DFT-r2SCAN predicts that a Pd3Se(100) slab (space group Cmcm, no. 63) (7.7 Å film) has a theoretical band gap Eg of 0.00 eV.
PET-OMat-S (machine-learned potential) predicts that SrGa2Si2 (space group P-3m1, no. 164) has a polycrystalline shear modulus in the Voigt-Reuss-Hill approximation of 13.80 GPa, a polycrystalline Young's modulus (Hill) of 37.82 GPa, a C11 of 83.16 GPa, a C12 of 23.40 GPa, a C13 of 38.96 GPa and a C33 of 67.82 GPa.
optB86b-vdW gives Pt substituting for Rh (4-fold site) in YRh6Si4 (space group P-6m2) (1 in 18) an average DOS within approximately ±0.4 eV of the Fermi level of 0.373 states/eV per atom.
TASK gives a FeAsO4(100) slab (space group Pmn21, no. 31) (11.6 Å film) (remark: not the ground state) a maximum local spin moment of 4.277 Bohr magnetons.
r2SCAN+D3(BJ) gives a Sb dopant on a Te site in Mo2ReS5Te (space group Cm, no. 8) (1 in 4) a lattice parameter a of 16.91 Å, a unit-cell parameter b of 3.195 Å, a length of lattice vector c of 6.648 Å, an average distance from the impurity site to the 3 nearest atoms of 2.743 Å and a change in cell volume per atom of 0.015 %.
optB88-vdW predicts that Si7GeSn6 (space group Imm2, no. 44) has a theoretical gap between the highest occupied and lowest unoccupied levels of 0.000 eV.
DFT-PBEsol predicts that a neutral Na vacancy in NaCaCoH6 (space group F-43m) (36-atom cell) has a total spin moment per cell of 1 Bohr magnetons and a maximum local spin moment of 0.276 Bohr magnetons.
r2SCAN+SOC predicts that Pt substituting for Si in YSi2 (space group P6/mmm) (1 in 16) has an average DOS within approximately ±0.4 eV of the Fermi level of 0.408 states/eV per atom.
DFT-HSE06 gives the (100) surface of ScRhAu2 (space group I4/mmm) (5.8 Å film) a work function of 4.41 eV.
DFT-HSE06 predicts that a Ti3Pt2PdZn2Al(010) slab (space group Amm2, no. 38) (6.4 Å film) has an average DOS within approximately ±0.2 eV of the Fermi level of 0.682 states/eV per atom.
BEEF-vdW gives a Pt dopant on a Rh site (site 1 of 2) in Ti6Rh7Al16 (space group Fm-3m, no. 225) (1 in 7) an average DOS within approximately ±0.4 eV of the Fermi level of 0.514 states/eV per atom.
DFT-HSE06 gives a freestanding sheet of CaGe2P2 (space group R-3m, no. 166) (2 layers) a theoretical band gap Eg of 0.00 eV.
DFT-PBEsol predicts that a neutral missing F atom in MgMnVP2O8F2 (space group P-1, no. 2) (30-atom cell) has a total spin moment per cell of 13 Bohr magnetons and a maximum local spin moment of 3.961 Bohr magnetons.
r2SCAN+D3(BJ)-ATM predicts that a neutral missing As atom (site 2 of 6) in ordered GaP0.25As0.75 (space group P3m1, no. 156) (48-atom cell, from the pure elements) (remark: doubtful: it includes the strain energy of another functional's geometry) has a defect formation energy of 3.88 eV.
rVV10 gives an Au dopant on a Ta site (site 1 of 2) in 6R-TaS2 (1 in 8) an average DOS within approximately ±0.4 eV of the Fermi level of 0.556 states/eV per atom.
MACE-MPA-0 (machine-learned potential) gives a Sc2AgGa2(100) slab (space group P4/mbm, no. 127) (10.1 Å film) a γ_surf of 1.39 J/m2.